Computed values

rev-vdW-DF2 predicts that HF adsorbed on Si-terminated C49-TiSi2(021) (axes a < c < b) has an adsorbate F–H bond length of 0.96 angstrom.